Simulation summary

Compound & Symmetry & Case & Method & Remark & Result \\
\hline
GeSiCSn & P3m1 & (11-20) surface, 7.5 Å film & PBE & - & theoretical band gap 0.2 eV \\
ilmenite NaBiO3 & R-3 & Li substituting for Na, 1 in 6 & MACE-MPA-0 (machine-learned potential) & - & substitution energy 0.0 eV \\
Zr3Ru3VSi2 & P-62m & (10-10) surface, 11.5 Å film & PBE & - & work function 3.5 eV \\
LaIrSi3 & I4mm & neutral O interstitial, 25-atom cell, from the pure elements & PBE & doubtful: it includes the strain energy of another functional's geometry & defect formation energy -2.4 eV \\